Calculated properties

compound, space group, method, G_Hill [GPa], polycrystalline Young's modulus (Hill) [GPa], elastic stiffness coefficient c11 [GPa], elastic stiffness coefficient c12 [GPa], elastic stiffness coefficient c13 [GPa], elastic stiffness coefficient c33 [GPa]
GaPd2Si, P4/mmm, PET-OMat-S (machine-learned potential), 25.03, 70.41, 173.1, 114.7, 108.0, 137.0